Computed values

## interstitial H near Si3N4 on polar Al0.25Ga0.75N faces, 3.6 Å into the Al0.25Ga0.75N from interface 1, the metal face, (0001), of Al0.25Ga0.75N against Si3N4, bonded to 1 N at charge +1, bonded to 1 Al + 2 Ga at charge -1
DFT-HSE06 results
remark: one site in one model; its depth differs with its charge; this method missed its lab check; includes rebonding
mass-weighted structural difference between the equilibrium geometries in charge states +1 and -1: 6.8 amu^½ Å

## gallium dangling bond back-bonded to three arsenic atoms near the interface of Al2O3 with the (110) surface of In0.5Ga0.5As, 1.1 Å from interface 1 into the In0.5Ga0.5As, whose upper (110) face abuts Al2O3
HISS results
remark: one site in one model; one charge is only metastable; a charge may be bound only by the small cell; the same calculation in HSE06 failed its lab check on Si and SiC
+1/-1 CTL relative to the In0.5Ga0.5As VBM: 1.12 eV
0/-1 CTL relative to the In0.5Ga0.5As VBM: 1.06 eV

## one N atom replacing one O atom in amorphous In-Ga-Zn oxide (In:Ga:Zn atomic ratio 1:3:2), where the removed O had bonds to Ga (1.85 Å), In (2.06 and 2.12 Å) and Zn (2.47 Å)
DFT-HSE06 results
remark: a learned potential made the glass; not checked against measurements, and a related check on crystals missed; a single hole may be bound too weakly; one site in one model
effective correlation energy U_eff: 0.71 eV

## AlN(0001), with three F for every four top Al atoms, surface Al atom (bonded to 3 N, and to C of the adsorbate; 1.7 Å below the adsorbate-free surface's top heavy atom) beside reacted AlMe2Cl (split into C2H6Al (on Al and F) and Cl (on Al)), coverage 1.00 per nm²
HSE06 ΔSCF on r2SCAN+rVV10 geometries results
remark: its lab check passed, but had no case like this; the slab has an unscreened polarization field; the slab's own field lowers the top's lines by roughly 0.55 eV against the substrate's; other products may be lower
ΔE_B(Al 2p3/2) relative to the substrate line: 0.05 eV

## amorphous In-Zn oxide (In:Zn = 5:1), nearest metal to an H on metal at an O vacancy holding one H (charge +1)
LAK on r2SCAN geometries results
remark: such values missed their lab check, which had only other elements; a learned potential made the glass
mean absolute ¹¹⁵In NQCC (C_Q) for 4 sites occupied by In: 172 MHz
min abs(C_Q) for ¹¹⁵In over 4 sites where that atom is In: 143 MHz
maximum magnitude of the ¹¹⁵In quadrupolar coupling constant C_Q over 4 In sites: 197 MHz
standard deviation (1σ) of the magnitude of the ¹¹⁵In quadrupolar coupling constant C_Q over 4 In sites: 27 MHz

## transition state in the aqueous cleavage of the Si-C bond of Si(OH)3-C(SiH3)3 (a cluster model of SiC or SiCO) by water, 3 further explicit waters, in pure water, direct path with no adduct; at this point: Si-O forms, Si-C breaks and 4 H transfers
B3LYP-D4/C-PCM results
d(Si–C) for the bond to the leaving group: 2.792 Å
magnitude of the imaginary vibrational frequency: 113 cm^-1
length of the partially formed Si-O bond: 1.692 Å
forming bond–leaving group bond angle: 177 degrees

## a-InGaZnO4 (low density, 5.53 g/cc), Ga atom (bonded to 4 O at 1.79 to 1.93 Å), defect-free, melt-quenched sample 5
r2SCAN with semicore states results
remark: such values missed their lab check; a learned potential made the glass
⁷¹Ga NMR quadrupolar coupling parameter C_Q: 27.6 MHz

## isolated neutral Ca–Os diatomic system, lowest-lying state found, central collision (b = 0), energy in the centre-of-mass frame
scalar-relativistic LDA results
remark: not checked against measurements
apsis of the collision at 300 eV: 0.840 Å
apsis of the collision at 1000 eV: 0.617 Å
apsis of the collision at 3000 eV: 0.439 Å

## free-standing (011) slab of polar orthorhombic (Pca21) ZrO2 with 8 cation layers, polar axis along c, under +3% biaxial strain, 1 OH⁻ adsorbed on the positive surface and 1 H⁺ on the negative surface per 40 Å² cell
one-shot HSE06 on r2SCAN+rVV10 orbitals and geometries results
remark: not checked against measurements; sensitive to the arrangement of H; the k-mesh can miss a band edge
IP of the P+ surface: 7.75 eV
ionization energy (IE) at the face with negative polarization charge: 6.06 eV
EA (positive polar face): 3.08 eV
EA of the negatively polarized surface: 1.40 eV
calculated band gap E_g (counting any surface states): 4.66 eV

## Mo(110)-(2×1)-O (0.5 ML, threefold hollow sites) after adsorption of 10.7 F atoms/nm², 1.12 nm^2 surface supercell
r2SCAN+rVV10 results
remark: a rebuilt layer, which a real surface needn't reach
no. of broken back bonds (whole cell): 10

## dissociative electron capture by gaseous WFCl2 to give WCl2⁻ and atomic fluorine
CCSD(T)//ωB97X-D3(BJ) results
remark: not checked against measurements; a ground state's spin is unsure
thermodynamic threshold (T = 0 K): 3.62 eV

## adsorbed W(CO)6 on amorphous SiO2 at an OH coverage of 4.1 groups per nm², adsorbed without dissociation, 0.69/nm²
r2SCAN+rVV10 results
remark: one small patch, and a learned potential made the glass; the surface is metastable, as it has a lower form
shortest O-H···O hydrogen bond length, from surface H to acceptor O: 1.89 Å
largest change in tungsten-carbon bond length on adsorption: -0.048 Å
largest change in carbon-oxygen bond length on adsorption: 0.020 Å

## diamond-cubic Ge, V(Ge) defect, at the measured lattice, charge -2, spin 1, about C3v symmetry, nucleus: Ge with 4 Ge at 2.45 to 2.46 Å, 4.27 Å from the atom with the most spin, mean of 3 alike
PBEsol on HSE06 geometries results
remark: the ground state is unsure; probably depends on the cell's size; sensitive to the k-mesh
atomic spin population (Voronoi partitioning): 0.021 electrons

## polar Pca2₁ Hf0.5Zr0.5O2 containing Ni on 6.25% of cation sites together with compensating O-site vacancies on 3.12% of O sites, stress-free, one Hf15Zr15Ni2O62 SQS, homogeneous ferroelectric reversal, oxygen shifting across the cation planes via the Pbcm phase
r2SCAN+rVV10 results
remark: not checked against measurements
ferroelectric switching barrier: 167.0 meV per formula unit
total energy change on polarization reversal with the dopant configuration frozen: 26.4 meV per formula unit
spontaneous polarization P_s (half the switched charge along c): 70.0 μC/cm2

## monoclinic HfO2 (P2_1/c), Lu(Hf)-C(O) complex, charge +3, at a 3-fold site of O, C1 symmetry, local vibrational mode: the 2nd highest of 3, an asymmetric O-C-O stretch
DFT-r2SCAN results
remark: its lab check passed, but had no case like this; the structure may be metastable in r2SCAN
change in harmonic wavenumber when the defect's carbon-12 atom is replaced by carbon-13: -30.4 cm^-1
¹⁶O → ¹⁸O isotope shift of the harmonic frequency for an O atom 1.33 Å from the defect C atom: -15.9 cm^-1

## gas-phase reaction TaF5(PMe3) → TaF5 + PMe3
a collision-limit estimate on PBE0-D3(BJ) results
remark: not checked against measurements
log10 of an upper bound on the high-pressure rate constant in s⁻¹ at 200 °C: 3.8
log10 of an upper bound on the high-pressure rate constant in s⁻¹ at 300 °C: 6.1
log10 of an upper bound on the high-pressure rate constant in s⁻¹ at 400 °C: 7.8

## acetic acid adsorbed on bare β-Mo2N(001), adsorbed without dissociation, 0.69/nm²
r2SCAN+rVV10 results
remark: the surface is metastable, as it has a lower form
d_min(C_ads-Mo_surf): 2.27 Å
d_min(O_ads-Mo_surf): 2.18 Å
largest change in carbon-oxygen bond length on adsorption: 0.203 Å
largest change in d(C–C) from the free to the adsorbed molecule: 0.017 Å
largest change in carbon-hydrogen bond length on adsorption: 0.008 Å

## Si substituted at the Ta position in non-crystalline TaN, arithmetic mean over sites
RPBE on r2SCAN geometries results
remark: not checked against measurements; a learned potential made the glass; some hops don't start from their lowest state; sites were chosen for an easy hop of the host's atom
impurity–vacancy binding energy with a neighboring V_Ta (positive values mean attraction): 0.18 eV
hopping barrier to a neighbouring vacant Ta site: 0.58 eV
activation energy of the vacancy hop relative to that of Ta itself (difference in barriers minus vacancy binding): -1.13 eV

## CH2CCCHCHC(ads) → CHCCCHCHC(ads) + H(ads) on IrAl(110) with mixed Al/Ir termination
harmonic transition-state theory on r2SCAN+rVV10//rev-vdW-DF2 results
remark: the same calculation in rev-vdW-DF2 missed its lab check on barriers
log10 of the forward rate constant in s⁻¹ at 200 °C: 1.5
log10 of the forward rate constant in s⁻¹ at 300 °C: 3.5
log10 of the forward rate constant in s⁻¹ at 400 °C: 5.0
log10 of the backward rate constant in site⁻¹ s⁻¹ at 300 °C and unit coverages: 1.4

## the reaction Rh(CH2CHCH2)(CO)2* → Rh(CO)2* + CH2CHCH2* on Al/Rh-terminated RhAl(110)
r2SCAN+rVV10//rev-vdW-DF2 results
remark: the same calculation in rev-vdW-DF2 missed its lab check
barrier height from the adsorbed reactant to the transition state: 0.51 eV
TS energy vs. gas-phase reactant: -2.82 eV

## Al(CH3) adsorbed on CoAl(110) exposing both Al and Co atoms
RPBE//rev-vdW-DF2 results
remark: the same calculation in rev-vdW-DF2 missed its lab check
formation energy relative to Al(s), CH4(g) and H2(g): -0.63 eV

## production of PF3⁻ plus Ru(PF3)2 by dissociative attachment of a free electron to vapor-phase Ru(PF3)3
PBE0-D3(BJ)//ωB97X-D3(BJ) results
remark: not checked against measurements; a ground state's spin is unsure
thermodynamic threshold (T = 0 K): 1.90 eV

## (2×1) Si0.5Ge0.5(100) with one hydrogen atom chemisorbed on each atom of the surface dimers, etch step (*Ge)2(*GeH)Si(OH) + H2O(g) + H2O(g) → (*Ge)(*GeH)Si(OH)2 + *GeH + H2O(g) (H2O breaking the Si-Ge back bond, with a second H2O as the proton's relay), site: Si, initial bonds: O 1.66 Å, Ge 2.39 Å, Ge 2.39 Å, Ge 2.46 Å, bond broken: 2.39 Å, cell area: 1.22 nm²
r2SCAN+rVV10 results
remark: one random arrangement of the alloy
Si-O distance at the transition state (a bond that the reaction forms): 1.70 Å
O-H distance at the transition state (a bond that the reaction forms): 1.02 Å
Ge-H distance at the transition state (a bond that the reaction forms): 1.83 Å
O-H distance at the transition state (a bond that the reaction breaks, shorter of two): 1.20 Å
O-H distance at the transition state (a bond that the reaction breaks, longer of two): 1.52 Å
silicon–germanium separation in the transition state for the bond that breaks: 3.50 Å

## HfF4 surface with (100) orientation, reaction HfI* + 3 F* → Hf vacancy + HfF3I(g) at a top Hf atom (originally bonded to 6 F), 1.52 nm^2 surface supercell
ωB97M-V//r2SCAN+rVV10 results
remark: not checked against measurements
energy to desorb the etch product: 3.62 eV